First-principles data

Task: estimate the r²SCAN result for a (010) slab of SrLaMgTaO₆ in Pc.
Answer: ionization energy 6.00 eV

Q: What does G0W0@r2SCAN give for HfZrC₂ in P4/mmm?
A: The narrowing of the bands at the Fermi level by G0W0 from r2SCAN is -2 %, the occupied bandwidth by G0W0 from r2SCAN is 6.16 eV and the quasiparticle weight Z at the Fermi level by G0W0 from r2SCAN is 0.733.

Task: estimate the Boltzmann equation in the hybrid HSE06 result for ErBiO₃ in Pnma (temperature: 300).
Answer: mean lattice thermal conductivity at 300 K by the Boltzmann equation in HSE06 4.88 W/(m K), lattice thermal conductivity in its worst direction at 300 K by the Boltzmann equation in HSE06 4.62 W/(m K), ratio of the best direction's lattice thermal conductivity to the worst's at 300 K by the Boltzmann equation in HSE06 1.14, mean width of the phonons, as a share of their frequency, at 300 K by the Boltzmann equation in HSE06 2.43 % and share of the lattice thermal conductivity that is tunnelling between modes at 300 K by the Boltzmann equation in HSE06 7.61 %

Task: estimate the r²SCAN result for tetragonal zircon BiVO4 in I41/amd.
Answer: shear modulus 38 GPa and Young's modulus 103 GPa

Q: What does r²SCAN give for ScGeSi in Cmcm?
A: The net magnetic moment is 0.00 μB/atom.

Task: estimate the r2SCAN, for the best-conducting or the mean polarisation result for Sc₃ReO in C2/m (remark: above a zero of ε1 at 0.69 eV that is too damped to count).
Answer: energy of the lowest plasmon for the best-conducting or the mean polarisation 8.14 eV

Q: What does r²SCAN give for Ti3Au4 in I4/mmm?
A: The calculated band gap is 0.00 eV.

Task: estimate the r²SCAN result for Y₃NbO₇ in C222₁.
Answer: volume 13.3 Å³/atom

Task: estimate the r²SCAN result for KTbZnO3 in Cmcm.
Answer: volume 16.3 Å³/atom

Task: estimate the GGA-PBEsol result for YMoC₂ in Pnma.
Answer: shear modulus 114 GPa and Young's modulus 290 GPa

Q: What does r²SCAN give for Ba₂NiReO₆ in Fm3̄m?
A: The calculated band gap is 0.00 eV.

Q: What does r2SCAN+rVV10 give for a (031) slab of NbIBr₂Cl in Immm?
A: The surface energy is 0.13 J/m2.

Task: estimate the r²SCAN result for TiGeO₃ in R3̄.
Answer: lowest optical vibration at Γ 107 cm⁻¹ and highest vibration at Γ, without the longitudinal shift 698 cm⁻¹

Task: estimate the r²SCAN result for LuSnSbO₆ in P2₁/c.
Answer: lattice thermal conductivity along a at 300 K by the Boltzmann equation in r2SCAN 7.86 W/(m K), lattice thermal conductivity along b at 300 K by the Boltzmann equation in r2SCAN 6.45 W/(m K), lattice thermal conductivity along c at 300 K by the Boltzmann equation in r2SCAN 6.24 W/(m K), free path beyond which half of the heat is carried at 300 K by the Boltzmann equation in r2SCAN 70.4 nm, mean lattice thermal conductivity with one isotope of each element at 300 K by the Boltzmann equation in r2SCAN 6.88 W/(m K) and share of the heat-carrying phonons' scattering that is by four-phonon collisions at 300 K by the Boltzmann equation in r2SCAN 4.1 %

Q: What does HISS give for AgZnGaTe3 in Cm?
A: The calculated band gap by HISS is 1.22 eV and the calculated excess of the least direct gap over the band gap by HISS is 0.00 eV.

Task: estimate the rev-vdW-DF2 result for ZrS₃ in P2₁/m.
Answer: net magnetic moment 0.00 μB/atom